First-principles data

We ran DFT-r2SCAN on 1T-cobalt ditelluride and found that its resistivity at 300 K is 26.4 μΩ cm.
When CaPdSi [P4/nmm] is calculated with DFT-r2SCAN, the resistivity at 300 K is 32.1 μΩ cm.
We ran DFT-PBEsol on MgTi2Sn [P4/mmm] and found that its resistivity at 300 K is 25.9 μΩ cm.
When Ta5V2 [R-3m] is calculated with DFT-PBEsol, the resistivity at 300 K is 25.9 μΩ cm.
When Y2Ni2Si [Immm] (cell parameters taken from Sc2Ni2Si) is calculated with DFT-r2SCAN, the resistivity at 300 K is 23.9 μΩ cm.
We ran DFT-PBEsol on La3P2S [P-3m1] and found that its resistivity at 300 K is 21.2 μΩ cm.
We ran DFT-r2SCAN on PtNiAl2 [Fm-3m] and found that its resistivity at 300 K is 9.8 μΩ cm.
When MoAs (molybdenum monoarsenide) [P4/nmm] is calculated with DFT-PBEsol, the resistivity at 300 K is 21.9 μΩ cm.